Calculated properties

| formula | space group | case | theory | remark | result |
|---|---|---|---|---|---|
| WC | P-6m2 | randomly placed H atoms on C sites, 11.8 per 100 lattice sites, or 24% of the C sites, atoms at rest, averaged over directions | r2SCAN + Kubo-Greenwood on PBEsol geometries | not checked against measurements; not fully relaxed | residual resistivity 164 μΩ cm; residual resistivity per defect concentration 14 μΩ cm per % of sites |
| zinc blende Si₀.₅Ge₀.₅ | - | nitrogen replacing silicon, an ordered alloy, charge 0, spin 1/2, about Td symmetry, nucleus: Si with 4 Ge at 2.40 to 2.42 Å, 6.2 Å from the atom with the most spin, mean of 12 alike | DD-PBE0 on HSE06 geometries | - | net spin on the atom (in its Voronoi cell) 0.008 electrons |
| NiCp2 adsorbed on Si(100)-(2×1), with one H on each dimer atom | - | coverage 0.85 per nm², reacted: 2 of its C on 1 Si, inserted into a surface bond, and in the adsorbate 2 Ni-C bonds opened, and in the surface 1 Si-Si bond opened | ωB97M-V//r2SCAN+rVV10 | not checked against measurements; other products may be lower | reactive adsorption energy from the gas (negative if exothermic) -0.46 eV |
| the gas-phase dissociative ionization e⁻ + Mo(O2CH)3 → Mo(O2CH)2 + O2CH⁺ (rearranged) + 2 e⁻ | - | - | r2SCAN-D4//ωB97X-D3(BJ) | not checked against measurements | thermochemical threshold energy at 0 K 11.79 eV |
| zirconium disilicide (ZrSi₂) | Cmcm, #63 | jump of one host Zr atom into a neighboring Zr vacancy, 3.67 Å jump with fractional vector 0, 0, -1 | LAK + a wind-force scattering model | the same calculation in r2SCAN missed its lab check; its sign is often wrong in transition metals | electron-wind coefficient K, the wind's effective charge times the resistivity (negative if pushed along the electron flow) (current along the jump) -259 μΩ cm |
| Ru(PF₃)₂* → Ru(PF₃)* + PF₃* on Al-terminated RuAl(100) | - | - | RPBE//rev-vdW-DF2 | this method puts whole depositions too far uphill; an adsorbate has partly split | reaction energy (each species adsorbed separately) 0.36 eV |
| ruthenium interstitial in amorphous Ta₂N | - | relaxed from the largest voids, mean over sites | RPBE on r2SCAN geometries | not checked against measurements; a learned potential made the glass; the glass settled further at some sites | solution energy (against bulk Ru) 0.15 eV |
| reaction Ru(dmbd)(CO)3* + O* → Ru(dmbd)(CO)2* + CO2* on Ru(0001) precovered with 5.0 O per nm² | - | 1.59 nm² cell, dmbd: 2,3-dimethylbutadiene | r2SCAN+rVV10//rev-vdW-DF2 | the same calculation in rev-vdW-DF2 missed its lab check on clean surfaces' barriers; only an estimate, as no saddle converged | activation barrier from the separately adsorbed reactants 2.06 eV |
| elementary step CH₃CH(CH)OH* + * → CH₃CH(C)OH* + H* on Co(0001) | - | - | rev-vdW-DF2 | - | C-H distance in the transition state (breaking bond) 1.55 Å; magnitude of the transition state's imaginary frequency (rigid slab) 668 cm-1; net Bader charge on the adsorbate in the transition state -0.49 e; zero-point correction to the forward barrier -0.11 eV |
| the reaction MoO2(NH)Br* → MoO2Br* + NH* on Mo/N-terminated β-Mo2N(001) | - | - | harmonic transition-state theory on r2SCAN+rVV10//rev-vdW-DF2 | the same calculation in rev-vdW-DF2 missed its lab check on barriers; the program warned about an electronic state | log10 of the forward rate constant in s⁻¹ (200 °C) 0.4; log10 of the forward rate constant in s⁻¹ (300 °C) 2.7; log10 of the forward rate constant in s⁻¹ (400 °C) 4.4 |
| ionizing electron–W(NH₂)₃ collision producing W(NH₂)₂ + NH₂⁺ + 2e in the gas phase | - | - | ωB97M-V//ωB97X-D3(BJ) | not checked against measurements; a ground state's spin is unsure | thermochemical threshold energy at 0 K 15.28 eV |
| reaction Hf(N(CH3)2)2* + H* → Hf(N(CH3)2)* + HN(CH3)2* on Si-terminated HfSi(210) (axes b < c < a) | - | - | RPBE//rev-vdW-DF2 | a lower minimum lies just before the saddle; no saddle was found on the path | energy of the proposed path's top above the separately adsorbed reactants 1.08 eV |
| 2H-aluminum nitride | - | zinc replacing aluminum, charge -1 | DFT-PBEsol | - | on-site force constant of Zn (softest direction) 11.0 eV/Å²; on-site force constant of Zn (intermediate direction) 11.5 eV/Å²; on-site force constant of Zn (stiffest direction) 11.5 eV/Å² |
| the reaction AlH2I* → AlHI* + H* on Cu(111) | - | - | RPBE//rev-vdW-DF2 | - | activation barrier from the adsorbed reactant 0.09 eV; energy of the transition state relative to the gas-phase reactant -0.94 eV |
| silanol-terminated SiO₂ (α-cristobalite, (101) face) with 4.9 single ≡Si–OH sites per nm² | - | Cl atom (in CH3AlCl; bonded to Al; accepting an H bond from O) of the adsorbed product of the step O-H* + AlMe2Cl → O-AlMeCl* + CH4, coverage 0.61 per nm² | PBEsol ΔSCF on r2SCAN+rVV10 geometries | its lab check passed, but had no case like this; the product may have lower forms | core-level Cl 2p3/2 binding energy (from the vacuum level of the adsorbate-free surface, calibrated to one measured line) 204.88 eV |
| one Ti atom on free-standing pristine monolayer 1H-MoTe2 | - | - | rev-vdW-DF2 on r2SCAN+rVV10 geometries | not checked against measurements; assumes that the spin changes freely | barrier to pass through the sheet from its deepest site 3.19 eV |
| La2BiN | P4/nmm | r2SCAN structure | LAK + Boltzmann transport with a constant relaxation time | the same calculation in r2SCAN missed its lab check on Hall coefficients for a constant mean free path; without dispersion, so weakly bound layers or chains may lie too far apart; its Fermi surface is small, so slight doping could change this greatly; it has a gap, or nearly one, in some functional, so may be no metal | ordinary weak-field Hall coefficient at 295 K (negative if electron-like) (field along a) 135 ×10⁻¹⁰ m³/C; ordinary weak-field Hall coefficient at 295 K (negative if electron-like) (field along c) -1620 ×10⁻¹⁰ m³/C; ordinary weak-field Hall coefficient at 295 K (negative if electron-like) (averaged over directions) -450 ×10⁻¹⁰ m³/C |
| 180° DW on (101̄0) in wurtzite-type Al₀.₉₁₇In₀.₀₈₃N | - | the zigzag inversion boundary IDB*, one random arrangement of 216 sites | r2SCAN+rVV10 | - | mean bond length of Al (inside a domain) 1.896 Å; mean bond length of In (inside a domain) 2.106 Å; mean bond length of Al (at the wall) 1.890 Å; mean bond length of In (at the wall) 2.108 Å |
| the transition state of the gas-phase ligand exchange Ti(N(CH3)2)4 + SiH2Cl2 → Ti(N(CH3)2)3Cl + SiH2ClN(CH3)2 | - | singlet path | ωB97X-D3(BJ) | - | Si-N distance (forming bond) 1.86 Å; Si-N Mayer bond order (forming bond) 0.75 |
| polar Pca2_1 Hf₀.₅Zr₀.₅O₂(001) slab between the Ti faces of two TiN(111) electrodes shorted together | - | 8 cation planes thick, ordered alloy, at -1% biaxial strain, rock-salt TiN strained to fit the film, abrupt single-domain model, polarization counted from cubic fluorite | r2SCAN+rVV10 | not checked against measurements | lower principal strain of the electrode to fit the film (positive if tensile) 0.2 %; higher principal strain of the electrode to fit the film (positive if tensile) 0.4 % |
| W(001)/Hf₀.₅Zr₀.₅O₂/W(001) heterostructure with Hf₀.₅Zr₀.₅O₂ in the orthorhombic phase | - | model's 2 O atoms bonded to three Hf and one W in the orthorhombic Hf0.5Zr0.5O2 in a stack | PBEsol on r2SCAN geometries | atoms' shifts narrowly missed their lab check; one small model of the interface; the shift's zero is unsure by a few tenths of an eV | mean initial-state O 1s binding-energy shift (relative to the mean line 3 to 5.5 Å from the metal in the orthorhombic Hf0.5Zr0.5O2) 0.48 eV; lowest initial-state O 1s binding-energy shift (relative to the mean line 3 to 5.5 Å from the metal in the orthorhombic Hf0.5Zr0.5O2) 0.48 eV; highest initial-state O 1s binding-energy shift (relative to the mean line 3 to 5.5 Å from the metal in the orthorhombic Hf0.5Zr0.5O2) 0.48 eV |
| amorphous InGaZnO₄ quenched at 3 K/ps | - | O atom (bonded to 1 In, 1 Ga and 1 Zn; 3.98 Å from the defect) at interstitial H (charge +1; as a hydroxyl; nearest metals Zn at 2.4 Å, Zn at 2.4 Å, In at 2.6 Å, Zn at 2.7 Å and In at 2.9 Å) | LAK on r2SCAN geometries | such values missed their lab check; a learned potential made the glass | quadrupole coupling C_Q of ¹⁷O 5.19 MHz |
| clean (100) surface of TiN | - | Mo(C6H6)2 adsorbed on a full inhibitor layer of acetylacetone (enol) (bound by Hacac → C5H7O2* + ½ H2; 3.4 per nm²), less one molecule per cell,, 1.78 nm² cell, gas at 10 Pa | transition-state theory on optB88-vdW//r2SCAN+rVV10 | not checked against measurements; a structure isn't fully relaxed; its electronic state is in doubt; with estimated vibrations | log10 of the equilibrium fractional coverage by the intact molecule, ignoring reactions (250 °C) -7.1 |
| N at the coincidence interface between Rh(111) and bcc Ta(110) | - | one solute atom per 0.75 nm², matched at 6:5 surface cells, rotated by 19.5°, Ta strained by -0.4% and -2.4% | DFT-r2SCAN | not checked against measurements; an idealized interface, with no sites tried inside the Ta; the host has moments that may be an artifact; the conductor would break within itself first | free-surface segregation energy from an interstitial site in bulk Rh (negative if bound) (solute on the Rh fracture surface) -2.21 eV |
| β-silicon nitride | - | pair made of a nitrogen monovacancy and magnesium replacing silicon, on the N site with 3 Si neighbours at a mean 1.74 Å, net spin 1 μB at charge -2 and 0 μB at charge -3 | HISS | the pair isn't bound at some charges; such barriers missed their lab check, and real ones can be far lower | classical capture barrier from the configuration-coordinate curves (electron capture at charge -2) 0.02 eV; Marcus capture barrier (electron capture at charge -2) 0.02 eV |
| gas-phase reaction CoCp2 + Si(OH)4 → Co(OSi(OH)3)Cp + CpH | - | second reactant: a molecular model of a silanol, in a model with no Si-H; surface modeled: silica | r2SCAN-D4//ωB97X-D3(BJ) | not checked against measurements; the saddle lies below the separated products | activation enthalpy at 298 K (from separated reactants, quartet path) 76.7 kJ/mol |
| 4H-silicon carbide | - | cobalt replacing silicon, on the hexagonal site of Si, net spin 0 μB at charge +1 and 1 μB at charge 0 | DD-r2SCAN | - | mass-weighted displacement ΔQ between the charge states (+1/0) 0.88 amu^½ Å; largest displacement of an atom between the charge states (+1/0) 0.11 Å |
| a free-standing (010) film of 8 cation layers cut from non-polar orthorhombic (Pbcn) HfO2 | - | indexed on a 4.9 × 5.7 × 5.2 Å cell, bare | one-shot HSE06 on r2SCAN+rVV10 orbitals and geometries | this method missed its lab check; the k-mesh can miss a band edge | ionisation energy (from the bulk band edge, mean of both faces) 8.56 eV |
| MoSi2 | - | step along [3-31] on the (110) surface, C11b structure, unreconstructed, one layer high, from the vicinal (3 2 -3) surface with terraces 5.6 Å wide | DFT-PBEsol | the same calculation in r2SCAN+rVV10 missed its lab check | step formation energy per period 1219 meV; step formation energy per length 155.9 meV/Å |
| titanium disilicide (TiSi₂) | Cmcm, #63 | Oᵢ migration | DFT-r2SCAN | not checked against measurements; reaching this path from the most stable site may cost more | migration barrier for diffusion within the (010) plane (without zero-point energy) 0.76 eV; migration barrier for diffusion within the (010) plane (with zero-point energy) 0.73 eV |
| neutral Kr atom interacting with a neutral In atom in vacuum | - | lowest electronic state found, spin-unrestricted | scalar-relativistic Hartree-Fock | unlike r2SCAN's | net number of unpaired spins (0.6 Å apart) 1 |
| Ca-doped wurtzite AlN with 12.5% cation substitution and compensating N vacancies on 4.17% of N sites | - | stress-free, one quasi-random Al42Ca6N46 cell | DFT-PBEsol | not checked against measurements | lattice constant a 3.186 Å; lattice constant c 5.016 Å |